compound, symmetry, system, theory, remark, γ_surf [J/m^2]
intermetallic Co3Pd(100) slab, No. 44, 3.9-Å-thick slab, SevenNet-l3i5 (machine-learned potential), -, 2.11
hexagonal La2O3(11-20) slab, No. 164, 7.8-Å-thick slab, PBE, doubtful: it includes the strain energy of another functional's geometry, 0.94
tin silicide (SnSi2), No. 141, "(110) slab, 3.5-Å-thick slab", PET-OMAD-S (machine-learned potential), -, 0.99
Ge2SbAuTe5(11-20) slab, No. 156, 6.4-Å-thick slab, LDA, doubtful: it includes the strain energy of another functional's geometry, 0.53
ordered Mg0.25Zn0.75O(11-20) slab, No. 156, 8.2-Å-thick slab, r2SCAN+rVV10, -, 1.43
CuGaSSe, P3m1, "(11-20) surface, 5.9 Å film", PET-OMAD-S (machine-learned potential), -, 0.25
intermetallic SrZn2Ag(110) slab, No. 123, 4.9-Å-thick slab, SevenNet-l3i5 (machine-learned potential), -, 0.29
M'-type YTaO4(010) slab, -, 5.4-Å-thick slab, PBEsol, -, 0.69